Calculated properties

1. SnInAg (space group C2/m), uniaxial strain ε = +1% along [001]: r2SCAN meta-GGA density of states within about 0.2 eV of the Fermi energy 0.437 states/eV per atom